Computed values

r2SCAN meta-GGA gives Zr5Si3 in I4/mcm, #140 an ωp of 2.62 eV, a root mean square (RMS) electron velocity on the Fermi surface of 3.13 ×10⁵ m/s, a λ × ρ0 of 24.1 ×10⁻¹⁶ Ω m², a lowest plasma frequency ωp of 1.94 eV, a maximum Drude plasma frequency of 3.61 eV and a best-axis ρλ of 13.9 ×10⁻¹⁶ Ω m².